DFT results

| Formula | Space group | Case | Theory | Remark | Result |
|---|---|---|---|---|---|
| elementary step SiH₂* + * → SiH* + H* on C54-TiSi₂(111) with Si termination | - | - | harmonic transition-state theory on r2SCAN+rVV10//rev-vdW-DF2 | the same calculation in rev-vdW-DF2 missed its lab check on barriers; the surface itself rearranges | lg(k_fwd/s⁻¹) at 200 °C 7.8; lg(k_fwd/s⁻¹) at 300 °C 8.7; lg(k_fwd/s⁻¹) at 400 °C 9.2; log10 of the reverse rate coefficient in s⁻¹ per surface site at 300 °C, for unit coverages of the reacting species 8.7 |
| HfO2 | P42/nmc | Si on Hf's site | r2SCAN | this charge state isn't settled | nearest-neighbour Si–O distance, charge state +4 1.69 Å; Si off-site displacement, q = +4 0.11 Å; nearest-neighbour Si–O distance, charge state 0 1.68 Å; Si off-site displacement, q = 0 0.00 Å; nearest-neighbour Si–O distance, charge state -2 1.66 Å; Si off-site displacement, q = -2 0.11 Å |
| Mo₃Si as a non-crystalline solid | - | melt-quench model | PBEsol | not fully relaxed; a learned potential made the glass | shortest Si–Si distance 2.35 Å; shortest Si–Mo distance 2.36 Å; shortest Mo–Mo distance 2.38 Å |
| Ir(OH)(H₂O)₅²⁺ (aq) | - | geometry: octahedral, multiplicity: 1 | ωB97M-V/SMD//B3LYP-D4 with no outer waters | - | ε_HOMO -9.305 eV; ε_LUMO (orbital may be diffuse) 0.366 eV; solvation free energy (continuum model) -975.4 kJ mol⁻¹; magnitude of the dipole moment with the center of mass as origin 4.80 D |
| amorphous SiO2 with 4.1 OH per nm² | - | reaction Ru(tmm)(CO)3 → Ru(tmm)(CO)2* + CO (Ru(tmm)(CO)3 = tricarbonyl(trimethylenemethane)ruthenium) at a full inhibitor layer of (dimethylamino)trimethylsilane (bound by SiMe3(NMe2) + H* → SiC3H9* + C2H7N; 2.8 per nm²), 1.45 nm² cell, gas at 10 Pa | transition-state theory on optB88-vdW//r2SCAN+rVV10 | not checked against measurements; from a constrained structure, not a true saddle; one patch of a glass that a learned potential made; the final products' energy is unknown; the slab has a lower form; with estimated vibrations | log10 of the site-normalised net rate (s⁻¹) at 150 °C, parallel reactions not considered -33.5; log10 of the site-normalised net rate (s⁻¹) at 250 °C, parallel reactions not considered -27.4; log10 of the site-normalised net rate (s⁻¹) at 350 °C, parallel reactions not considered -23.3 |
| •Ga≡N3 defect near the SiO₂/GaN(11̄00) interface | - | 0.7 Å into the GaN from interface 1, total charge 0, reaction: Ga• + H2 → Ga-H + H | RPBE | one path at one site in one model; the end was held apart, and is no minimum; not checked against measurements | FS energy referenced to the separated reactants, neutral dangling bond and gas-phase H₂ 1.90 eV |
| β-Si₃N₄ (0001) with surface densities of 6.0 nm⁻² for NH₂ and 6.0 nm⁻² for NH | - | N atom (in C2H7NSi; bonded to 2 C and Si) of the adsorbed product of the step N-H* + N-SiH(NMe2)2* → (N)2SiH(NMe2)* + HNMe2 (earlier: SiH(NMe2)3 binds at N-H and loses NMe2 as HNMe2), coverage = 0.67/nm2 | PBEsol ΔSCF on r2SCAN+rVV10 geometries | its lab check passed, but had no case like this; the product may have lower forms | N 1s core ionization energy (relative to the vacuum level of the surface with no adsorbate, calibrated using one experimental peak) 402.53 eV; N 1s binding energy shift relative to the substrate peak 1.98 eV |
| non-crystalline Ga-Zn oxide of metal composition Ga:Zn = 2:1 | - | O atom (bonded to 2 Ga and 2 Zn; 2.77 Å from the defect) at an O vacancy (charge 0; the missing O was bonded to 1 Ga and 2 Zn; nearest metals Zn at 1.3 Å, Ga at 1.8 Å, Zn at 2.8 Å, Ga at 3.0 Å and Zn at 3.1 Å) | LAK on r2SCAN geometries | such values missed their lab check; a learned potential made the glass; includes a lasting rearrangement of the glass | C_Q(¹⁷O) 3.44 MHz |
| reaction SiH₃SiH₂SiH₂* → SiH₂SiH₂* + SiH₃* on Si-terminated MnP-type RhSi(011) (axes b < a < c) | - | - | optB88-vdW//rev-vdW-DF2 | not checked against measurements | reaction energy for separately adsorbed reactants and products -0.86 eV |
| shandite (Ni₃Pb₂S₂) | - | relaxed using the r2SCAN functional | r2SCAN + spin-orbit coupling | - | vF (Fermi-surface average) 2.75 ×10⁵ m/s |
| the aqueous equilibrium [TiCl(OH)3(H2O)2] + Cl⁻ + H⁺ ⇌ [TiOCl2(H2O)3] + H2O | - | - | PBE0-D3(BJ)/SMD//B3LYP-D4 with 12 explicit outer waters | not checked against measurements, and ωB97M-V/SMD's mean absolute error on binding constants is 1.8 log units | log10 equilibrium constant (25 °C) 1.0 |
| pair of neutral F and In atoms in vacuum | - | pair potential normalized to the Coulomb repulsion of the bare nuclei, lowest electronic state obtained | scalar-relativistic r2SCAN | not checked against measurements | screening function Φ(R = 1.1 Å) 0.00741; screening function Φ(R = 1.2 Å) 0.00451; screening function Φ(R = 1.3 Å) 0.00243; screening function Φ(R = 1.4 Å) 0.000969; screening function Φ(R = 1.5 Å) -3.42e-05; screening function Φ(R = 1.6 Å) -0.000714 |